DFT results

compound, space group, system, theory, remark, result
amorphous 1:3:6 indium-gallium-zinc oxide, -, "Zn atom (bonded to 4 O; 3.03 Å from the defect) at interstitial H (charge -1; as H on metal; nearest metals Zn at 1.6 Å, Ga at 2.4 Å, Zn at 2.8 Å, Zn at 2.9 Å and Zn at 3.0 Å)", r2SCAN, "not checked against measurements; a learned potential made the glass; usually not the lowest form at this charge; without the cell's charged background, about 0.2 eV higher per unit of positive charge; with the core hole its sign may differ", "initial-state Zn 1s core-level binding energy shift relative to the Zn average in the defect-free film 0.30 eV; ΔEB(Zn 1s, initial state) with respect to the same site in the defect-free cell -0.06 eV"
"dried a-SiO2 with strained, exposed Si sites and 1.4 free OH/nm²", -, "reaction Ge2H6 → GeH2(GeH3)* + H* (opening one of the surface's Si-O bonds), 1.45 nm² supercell", HSE06-D3(BJ)//r2SCAN+rVV10, r2SCAN+rVV10 missed its lab check on barriers; one patch of a glass that a learned potential made; the slab has a lower form, "activation energy Ea referenced to the adsorbed state 0.66 eV; transition-state level, with the zero of energy at the separated reactants -0.03 eV"
MgAg2Zn, Fm-3m, -, RPBE, not checked against measurements, "Drude plasma frequency squared, (ħω_p,D)² 72.5 eV²"
"Si(111), with one H on each top Si atom", -, "band of the bend of SiH bonded to three Si (10 modes per cell) at the reacting site before the step Si-H* + Hf(NEtMe)4 → Si-Hf(NEtMe)3* + HNEtMe, 1.2 nm² cell", r2SCAN+rVV10, "not checked against measurements; this method's intensities are noisy on Si and Ge, and weak ones by twofold or more", out-of-plane IR intensity per cell 1.3 km/mol
beta-Si3N4, -, "Cr incorporated on the Si sublattice, charge 0, spin 1, about Cs symmetry, nucleus: N with 2 Si at 1.73 Å and 1 Cr at 1.83 Å, 1.83 Å from the atom with the most spin", DD-PBE0 on HSE06 geometries, -, isotropic hyperfine parameter A_iso of ¹⁴N -5.73 MHz; ¹⁴N dipolar HFCC A_dip (A∥ = A_iso + 2A_dip) -0.56 MHz; CQ(¹⁴N) -1.59 MHz; site spin magnetisation (Voronoi-cell integration) 0.011 electrons
iPrOH adsorbed on bare α-MoO3(010), -, "molecular adsorption, coverage 0.77 nm⁻²", r2SCAN+rVV10, -, "shortest O-H···O hydrogen bond length, from the adsorbate's H to the acceptor 2.17 angstrom; largest change in carbon-oxygen bond length on adsorption 0.010 angstrom"
w-Al0.333Ga0.667N with a 180° domain wall on (21-30), -, "kinked IDB*, kink spacing 2½ cells, migrating by kink motion, single random configuration of 216 sites", LDA on r2SCAN+rVV10 geometries, not checked against measurements, wall energy 368 mJ/m²
added Ni atom in a-SiO2, -, averaged over the lowest-energy site in each cell, r2SCAN+rVV10 on r2SCAN geometries, not checked against measurements; a learned potential made the glass, trap level Et − Ev (2+/+) 1.51 eV; trap level Et − Ev (+/0) 3.91 eV; trap level Et − Ev (0/−) 4.61 eV
gas-phase dissociation ZrCl3(NHtBu) → ZrCl2(NHtBu) + Cl, -, -, r2SCAN-D4//ωB97X-D3(BJ), not checked against measurements, dissociation energy at 0 K 5.02 eV
two-layer SnSe2 with antiparallel alignment and atomic planes ordered AbC AcB from bottom to top, -, "with -4% biaxial strain applied, stacking notation starts at the bottom, capitals mark anions", r2SCAN+rVV10, not checked against measurements, van der Waals gap (distance between facing atomic planes) 3.203 angstrom; potential step (top vacuum minus bottom vacuum) 7.1 mV; interlayer shear mode of rigid layers 14.3 cm⁻¹; rigid-layer compressional mode frequency 25.9 cm⁻¹; ⟨φ⟩_top − ⟨φ⟩_bottom (layer averages of the electrostatic potential at the atoms) 10.2 mV; Δne transferred from the lower to the upper layer -0.15 ×10¹² cm⁻²
outward N diffusion at IrAl(110) (Al/Ir termination), -, "from the preferred subsurface site in the top 2.15 Å to the preferred adsorption site, at 2.0 N atoms per nm²", RPBE on rescaled rev-vdW-DF2 geometries, not checked against measurements, "energy barrier for the entire pathway, neglecting zero-point vibrational energy 0.05 eV"
magnesium-doped tetragonal Hf0.5Zr0.5O2 (space group P42/nmc) with Mg on 6.25% of its cation sites and compensating vacancies on 3.12% of its O sites, -, "on a (111) polar-phase template at +2% epitaxial strain, in its own energetically favored orientation, one Hf15Zr15Mg2O62 quasirandom configuration", r2SCAN, "not checked against measurements; the tetragonal cell is distorted, and is tetragonal only on average", "smallest pseudocubic lattice constant 5.103 angstrom; pseudocubic lattice parameter bpc, with apc ≤ bpc ≤ cpc 5.110 angstrom; longest cell edge in the pseudocubic setting 5.205 angstrom"
reaction Cu(dmap)* + H* → Cu* + Hdmap* on Al-terminated θ-CuAl2(001), -, "Hdmap: 1-dimethylamino-2-propanol, dmap: 1-dimethylamino-2-propoxide", RPBE//rev-vdW-DF2, this method puts whole depositions too far uphill; the surface itself rearranges, "reaction energy E_rxn, non-interacting separate adsorbates 1.03 eV"
cyclo[C(CH2CH3)CH2CH2CHCHCH]* on Mo(110), -, -, optB88-vdW//rev-vdW-DF2, the same calculation in rev-vdW-DF2 missed its lab check on binding energies, "ΔG of adsorption at 200 °C and a pressure of 10 Pa, harmonic adsorbate model -1.17 eV; ΔG of adsorption at 300 °C and a pressure of 10 Pa, harmonic adsorbate model -0.86 eV; ΔG of adsorption at 400 °C and a pressure of 10 Pa, harmonic adsorbate model -0.56 eV"
"freestanding (100)-oriented ZrO2 thin film 2 cation layers thick, cut from the ferroelectric orthorhombic Pca2_1 phase", -, "polar c axis, optimized in-plane lattice constants, as-cut surface areas used, unpassivated", one-shot HSE06 on r2SCAN+rVV10 orbitals and geometries, not checked against measurements, total energy of the corresponding bulk phase relative to the bulk m-phase (P21/c) 62.4 meV per cation
H-covered Ge(100)-(2×1) at 1 ML (one H per dimer atom), -, "reaction Ge-H* + Hf(NMe2)4 → Ge-NMe2* + HfH(NMe2)3 (ligand's swap with surface hydrogen), 1.28 nm² surface cell", rev-vdW-DF2//r2SCAN+rVV10, not checked against measurements; a lower path may exist, "Ea (relative to the adsorbed state) 0.97 eV; ΔE‡ measured from the infinitely separated reactants 0.37 eV; reverse barrier from the adsorbed products 0.18 eV; overall reaction barrier, maximum energy rise from any state to a subsequent state, including product desorption 1.47 eV"
clean Ru(0001), -, "reaction [C3H9OSi]* + Hf(NMe2)4 → NMe2* + [C3H9OSi]Hf(NMe2)3* (Hf(NMe2)4 = tetrakis(dimethylamido)hafnium) at a full inhibitor layer of methoxytrimethylsilane (bound by SiMe3(OMe) → SiC4H11O* + ½ H2; 2.5 per nm²), surface cell area 1.57 nm², p = 10 Pa", transition-state theory on rev-vdW-DF2//r2SCAN+rVV10, "not checked against measurements; from a constrained structure, not a true saddle; the product can fall back, so it assumes a further step that takes 1 s; with estimated vibrations", "common logarithm of the net per-site reaction rate in s⁻¹ at 150 °C, competition from other reactions ignored -24.3; common logarithm of the net per-site reaction rate in s⁻¹ at 250 °C, competition from other reactions ignored -23.5; common logarithm of the net per-site reaction rate in s⁻¹ at 350 °C, competition from other reactions ignored -22.9"
Si3H8 adsorbed on Si-terminated ZrSi2(021) (axes c < a < b), -, -, RPBE//rev-vdW-DF2, "the same calculation in rev-vdW-DF2 missed its lab check; a pose with a barely broken bond is lower; some starts fell apart, so it may be short-lived", adsorption energy ΔE_ads (exothermic negative) 0.35 eV; energy of formation from SiH4(g) and H2(g) 0.55 eV
clean Cu(111), -, "RuO4 adsorbed on a full inhibitor layer of methanethiol (bound by MeSH → CH3S* + ½ H2; 6.1 per nm²), surface cell area 1.48 nm², p = 10 Pa", transition-state theory on r2SCAN+rVV10, "not checked against measurements; the adsorbed precursor is ionized, so this holds only at about one per cell; with estimated vibrations", "log10 of the fractional coverage of physisorbed or chemisorbed intact molecules in equilibrium with the gas at 250 °C, not counting reactions -3.1"
gaseous MoCpMe, -, name: (cyclopentadienyl)(methyl)molybdenum, ωB97M-V//ωB97X-D3(BJ), -, Mo 4d AO contribution to the excess-electron MO (optimized anion) 57 %; Mo 5s AO contribution to the excess-electron MO (optimized anion) 28 %; H 1s AO contribution to the excess-electron MO (optimized anion) 7 %; C 2p AO contribution to the excess-electron MO (optimized anion) 6 %; RMS radius of the excess-electron orbital in the relaxed anion 1.9 angstrom
"hydroxylated α-Al2O3(0001), with 15.3 bridging OH per nm²", -, "C atom (in a molecule with no bond to the surface; bonded to 2 H, O and C) of intact adsorbed EtOH, coverage 0.73 per nm²", r2SCAN ΔSCF on r2SCAN+rVV10 geometries, -, "C 1s binding energy (referenced to the vacuum level of the adsorbate-free surface, calibrated to one measured line) 291.22 eV"
wurtzite AlN with Sc on 25% of the cation sites, -, "stress-free, one quasi-random Al36Sc12N48 cell", PBEsol, -, "static dielectric constant in the c-plane, strain-clamped 9.58; low-frequency dielectric constant for E ∥ c, clamped cell 12.80"
SiCl3I(ads) → SiCl2I(ads) + Cl(ads) on Si-terminated IrSi(011) (axes b < a < c), -, -, RPBE//rev-vdW-DF2, "further bonds break past the saddle; the reactant is unbound in this method, so this means little", barrier height from the adsorbed reactant to the transition state 0.94 eV
oxygen–cadmium neutral-atom pair in isolation, -, for the lowest-energy unrestricted determinant found, scalar-relativistic MP2, unlike r2SCAN's, difference between the numbers of majority- and minority-spin electrons at 2 Å 0.00
a regular C-C bond near the interface of SiO2 on the polar faces of 4H-SiC (model 4), -, "1.1 Å into the 4H-SiC from interface 1, the Si face, (0001), of 4H-SiC against SiO2, at a site bonded to 1 C + 3 Si", HSE06, one site in one model, net spin magnetic moment in charge state 0 0.00 Bohr magnetons; closest C–C distance across the vacancy at charge 0 1.64 angstrom
N on O's site in amorphous In-Ga-Zn oxide (In:Ga:Zn = 2:1:3), -, "at an O site originally bonded to In at 2.19 Å, In at 2.22 Å, In at 2.23 Å, In at 2.25 Å", DD-PBE0, "a learned potential made the glass; not checked against measurements, and a related check on crystals missed; one site in one model", trap depth Ec − Et (+/−) 1.10 eV; trap level Et − Ev (+/−) 2.10 eV
third transition state in the aqueous cleavage of the Si-H bond of Si(SiH3)(PH2)(OH)-H (a cluster model of silicon with phosphorus) by F⁻, -, "3 further explicit waters, etchant at 1 mol/L, associative path; at this point: 2 H transfers", ωB97M-V/SMD//B3LYP-D4, -, IAO net charge q(Si) of the central atom 1.23 e; intrinsic atomic orbital (IAO) charge of the departing hydrogen -0.49 e
gaseous PtH, -, name: platinum monohydride, ωB97M-V//ωB97X-D3(BJ), spin-contaminated; the ion may have a lower form, "ΔE_relax (cation, neutral geometry → cation geometry) -0.01 eV"
"HfO2:Gd,Ti (P21/c monoclinic), Gd on 6.25% and Ti on 3.12% of cation sites, compensating vacancies on 1.56% of O sites", -, "fully relaxed, single Hf29Gd2TiO63 SQS", HSE06 on r2SCAN+rVV10 geometries, not checked against measurements; 4f levels left out, calculated band gap Eg (counting any defect levels) 4.31 eV
C, Fd-3m, "interstitial Fe, charge +1, 1 unpaired electron, no free-carrier scattering, 1e20 defects/cm³", HSE06 (partly with r2SCAN force constants) + T-matrix and Boltzmann transport, "the same calculation in r2SCAN missed its lab check on dopants that give free carriers; leaves out scattering by the defect's spin or reorientation; from a small supercell, whose images affect the defect strongly", mean defect scattering rate of 4 THz phonons 10 ns⁻¹; mean defect scattering rate of 6 THz phonons 410 ns⁻¹; mean defect scattering rate of 8 THz phonons 340 ns⁻¹; mean defect scattering rate of 12 THz phonons 170 ns⁻¹; mean defect scattering rate of 16 THz phonons 230 ns⁻¹; mean defect scattering rate of 24 THz phonons 200 ns⁻¹
gas-phase reaction SiMe3(OAc) → SiMe3 + OAc, -, -, PBE0-D3(BJ), not checked against measurements, bond-breaking enthalpy at 298 K 482.8 kJ/mol; ΔS of reaction at T = 298 K and p = 1 bar 187 J/(mol K)
zinc-blende InSb, "F-43m, #216", "La incorporated on the In sublattice, using elemental reference phases for the atomic chemical potentials", r2SCAN+rVV10 with HSE06 band edges, an unsure finite-size correction; not checked against measurements, formation energy with the Fermi level at midgap -0.57 eV; most stable charge state with the Fermi level at midgap 0.00 e